First-principles data

Bi2MgS4 (space group Cm) | r2SCAN+rVV10 | net magnetic moment 0.00 μB/atom
tetragonal CoGaGe₂La (space group I4mm, #107) | r2SCAN | net magnetic moment 0.00 μB/atom